Within PBE+D3(BJ), a 2D form of PtS2 (platinum(IV) sulfide) (space group P-3m1) (3-layer-thick film) (remark: doubtful) is found to have a hole mass (harmonic mean over directions) of 0.911 m_e.
Within r2SCAN, InGa3AlP5 (space group R3m) is found to have a hole mass (harmonic mean over directions) of 0.317 m_e.
BN (boron nitride) (space group P-6m2) was studied in non-SCC DFTB+LJ (tight binding) (remark: doubtful), where its hole mass (harmonic mean over directions) equals 0.963 m_e.
Within PBE, AlInGa2O6 (space group Cm) is found to have a hole mass (harmonic mean over directions) of 5.827 m_e.
Ag3NbO4 (space group C2/c) was studied in PBEsol (remark: doubtful), where its hole mass (harmonic mean over directions) equals 1.541 m_e.
Al4As6BGa (space group Cm) was studied in PBE (remark: doubtful: the gap is so narrow that the bands may be inverted), where its hole mass (harmonic mean over directions) equals 0.151 m_e.
Within LDA, a sheet of BAs (space group P3m1) (1 layer) (remark: doubtful) is found to have a hole mass (harmonic mean over directions) of 0.157 m_e.
Within PBEsol, C10GeSi8Sn (space group Pm) is found to have a hole mass (harmonic mean over directions) of 0.616 m_e and an energy of mixing from SnSi4C5 and GeSi4C5 in the R3m structure of 0.436 meV/atom.
Within PBE+D3(BJ), Ge2MgO5 (space group Cmcm) (remark: doubtful) is found to have a hole mass (harmonic mean over directions) of 2.176 m_e.
Al3BGa2N6 (space group P31m) was studied in r2SCAN, where its hole mass (harmonic mean over directions) equals 0.592 m_e and its energy of mixing from GaAlN2 and BAlN2 in the P3m1 structure equals -38.73 meV/atom.
AlIn2N5Sc2 (space group Imm2) was studied in optB88-vdW (remark: doubtful), where its hole mass (harmonic mean over directions) equals 0.805 m_e.
S8Sn2TiZr (space group P2) was studied in PBE+D3(BJ) (remark: doubtful: the gap is so narrow that the bands may be inverted), where its hole mass (harmonic mean over directions) equals 0.584 m_e.
Within mBJ, As2KMg4RbS2 (space group C222) (remark: doubtful) is found to have a hole mass (harmonic mean over directions) of 4.707 m_e.
A sheet of beta-GaS (space group P63/mmc) (1 layer) was studied in GLLB-SC, where its hole mass (harmonic mean over directions) equals 4.091 m_e.
BaO6SrTiZr (space group I-4) was studied in PBEsol (remark: doubtful), where its hole mass (harmonic mean over directions) equals 1.383 m_e.
Cl4LaRb (space group R-3m) was studied in PBE (remark: doubtful), where its hole mass (harmonic mean over directions) equals 2.304 m_e.
WMoS2Te2 (space group Cm) was studied in r2SCAN+D3(BJ), where its hole mass (harmonic mean over directions) equals 1.353 m_e.
Within LDA, Sc6InGaN8 (space group Immm) is found to have a hole mass (harmonic mean over directions) of 0.344 m_e, a shear modulus (Hill average) of 144.2 GPa, a Young's modulus (Hill average) of 355.6 GPa, a highest zone-centre vibration of the computed cell of 670.0 cm⁻¹ and an energy of mixing from Sc3InN4 and Sc3GaN4 in the Cmmm structure of 7.589 meV/atom.
A 2D form of MoTe4W (space group Cm) (2-layer-thick film) was studied in vdW-DF-cx (remark: doubtful), where its hole mass (harmonic mean over directions) equals 0.553 m_e.
A sheet of 2H-PbI2 (space group P-3m1) (1 layer) was studied in PBE+D3(BJ), where its hole mass (harmonic mean over directions) equals 1.127 m_e.
Within WC, SrCaSn2O6 (space group Fm-3m) (remark: doubtful) is found to have a hole mass (harmonic mean over directions) of 1.021 m_e.
GeP2Si (space group Cm) was studied in PBE+D3(BJ), where its hole mass (harmonic mean over directions) equals 0.317 m_e, its shear modulus (Hill average) equals 33.16 GPa and its Young's modulus (Hill average) equals 77.75 GPa.
AlGaInS6Sc (space group Cm) was studied in revPBE, where its hole mass (harmonic mean over directions) equals 0.621 m_e.
demicheleite-(I) (bismuth sulfide iodide) (space group Pnma) was studied in GLLB-SC (remark: doubtful), where its hole mass (harmonic mean over directions) equals 0.958 m_e.
Within PBE, Mg5CdSSe2Te3 (space group Cm) is found to have a hole mass (harmonic mean over directions) of 0.535 m_e and an energy of mixing from Cd6SSe2Te3 and Mg6SSe2Te3 in the Cm structure of 18.50 meV/atom.